Simulation summary

Calculations on a Si dangling bond (backed by three N) with added O near the interface of SiO2 on Si3N4 (2.0 Å from interface 1 on the amorphous Si₃N₄ side) with TASK (remark: one site in one model; the glass itself may hold the carrier; a lower structure may be missing; the defect moves or rebonds away from this site; the same calculation in HSE06 missed its lab check) yield a transition level above valence band of amorphous Si3N4 (0/-1) of 0.45 eV.